Calculated properties

Compound  Space group  System  Functional  Result
Be4PO2N3  Cmc21  -  HSE06 hybrid DFT  calculated smallest direct band-gap energy Eg,dir 7.37 eV
ZnBe2N2  P-3m1  -  HSE06 hybrid DFT  calculated smallest direct band-gap energy Eg,dir 5.07 eV
trigonal Y(BH₄)H₂  P3̄  -  DFT (PBE)  calculated smallest direct band-gap energy Eg,dir 1.71 eV
orthorhombic CsHg₄Cl₅  Immm  -  HSE06 hybrid DFT  calculated smallest direct band-gap energy Eg,dir 3.14 eV
NaGeCl3  P212121  -  r2SCAN+rVV10  calculated smallest direct band-gap energy Eg,dir 3.99 eV
ε-FeO(OH)  Pmn2₁  -  HSE06 hybrid DFT  calculated smallest direct band-gap energy Eg,dir 3.29 eV
monoclinic AgSeS₂  C2  no spin  DFT (PBE)  calculated smallest direct band-gap energy Eg,dir 0.69 eV
Ni2Hf3Ta2O13  C2/m  -  DFT (PBE)  calculated smallest direct band-gap energy Eg,dir 1.17 eV
orthorhombic MgB₂C₂  Cmce  -  r2SCAN meta-GGA  calculated smallest direct band-gap energy Eg,dir 1.47 eV
Li2Ni3F8  R-3m  -  r2SCAN+U  calculated smallest direct band-gap energy Eg,dir 4.80 eV
Ca2CoTeO6  P21/c  -  r2SCAN+U  calculated smallest direct band-gap energy Eg,dir 2.82 eV
Ra2SbBr  I41/amd  -  HSEsol  calculated smallest direct band-gap energy Eg,dir 1.09 eV; theoretical density 6.06 g/cm³; energy above the convex hull of competing phases 12 meV per atom